According to RPBE//rev-vdW-DF2, the reaction CH3CHO* → CH2CHO* + H* on Ru(0001) (remark: not checked against measurements) has a surface reaction energy ΔE, each adsorbate in its own cell of -0.28 eV.
According to ωB97M-V//r2SCAN+rVV10, the reaction [C4H10N]H* + Ru(EtCp)2 → [C4H10N]Ru(EtCp)* + EtCpH (Ru(EtCp)2 = bis(ethylcyclopentadienyl)ruthenium) at a full inhibitor layer of butylamine (bound by BuNH2 → C4H11N*; 1.7 per nm²) on a-Si$_{3}$N$_{4}$ with 4.3 NH$_{2}$/nm² and 4.3 NH/nm² (cell footprint 1.16 nm²) (remark: not checked against measurements; a spectator ligand has slipped on or left its metal; its edge-sharing tetrahedra may be unusually reactive; one patch of a glass that a learned potential made; other bonds change too; the slab has a lower form) has an energy of the adsorbed products relative to the separated reactants of 2.70 eV.